Computed values

According to PBE, PdAuSn8 (C222) has a cell length a of 6.591 Å, a unit-cell parameter b of 11.72 Å, a unit-cell parameter c of 6.629 Å, a ρ of 8.130 g/cm^3, an average nearest-neighbour interatomic distance of 2.841 Å and a min. internuclear distance of 2.828 Å.

According to PBE, the (100) facet of CSi₃Sn₂ (Imm2, #44) (t_film = 11.2 Å) (remark: doubtful: the gap is so narrow that the bands may be crossed or inverted) has a theoretical direct gap Eg,dir of 0.063 eV.

According to PBEsol, Ti2TaCo6Al3 (Pmm2) has a formation energy of -0.36 eV/atom.

At the PBE level, the (010) facet of CKNS (Pbcm, #57) (t_film = 13.1 Å) (remark: doubtful: it includes the strain energy of another functional's geometry) shows a surface energy γ of 0.16 J/m2.

At the PW91 level, the (001) facet of Al₅Cu (P2/m, #10) (t_film = 6.7 Å) (remark: doubtful: it includes the strain energy of another functional's geometry) shows a surface energy γ of 0.75 J/m2.

At the PBE level, a sheet of InSbSe3 shows an average nearest-neighbour interatomic distance of 2.760 Å, a thickness excluding van der Waals radii of 6.761 Å, a cell length a of 4.034 Å, a unit-cell parameter b of 6.968 Å and an average distance between Se and its 3 nearest neighbours of 2.797 Å.

According to MACE-MPA-0+D3(BJ) (machine-learned potential), Na₂O₄SnZn (C2/m, #12) has a volume per atom of 11.6 Å^3/atom.

According to GFN1-xTB (tight binding), a sheet of BN has an average two-dimensional elastic modulus E2D of 261.4 N/m.

At the PBE level, N on the O site (3-fold site) in HfO₈TiZr₂ (P4̄2m, #111) (x_N = 12.5%) (remark: doubtful) shows a theoretical HOMO-LUMO energy gap ΔEHL of 0.815 eV.

At the PET-OMat-S (machine-learned potential) level, MoIrO4 (P21/c) shows a B0 of 221 GPa.

According to WC, the (001) surface of Cu (Fm-3m) (19.6 Å film) (remark: doubtful: it includes the strain energy of another functional's geometry) has a surface energy γ of 1.81 J/m2. Experimentally, Cu (Fm-3m) has a mean surface energy of 1.78 J/m².

According to PBEsol, Zn2SSe (I-42m) has a cell length a of 5.494 Å and a unit-cell parameter c of 21.95 Å.

At the PBE level, the (001) facet of HT-clinoenstatite MgO₃Si (t_film = 7.4 Å) shows an average nearest-neighbour interatomic distance of 1.696 Å, a slab thickness between the outermost nuclei of 6.169 Å and a min. internuclear distance of 1.543 Å.

According to LDA, a neutral native Bi interstitial in BiGe₂SbTe₅ (P1, #1) (36-atom supercell) has a theoretical HOMO-LUMO energy gap ΔEHL of 0.000 eV.

According to PBE, the (110) surface of L10 NiMn (P4/mmm) (6.1 Å film) has an average nearest-neighbour interatomic distance of 2.481 Å, a slab thickness between the outermost nuclei of 4.170 Å and a min. internuclear distance of 2.429 Å.

According to PBE, S on the C site in CHf₂N₂Zr (P3m1, #156) (sublattice concentration 1/4) (remark: doubtful: it includes the strain energy of another functional's geometry) has a ΔE_sub of 0.89 eV.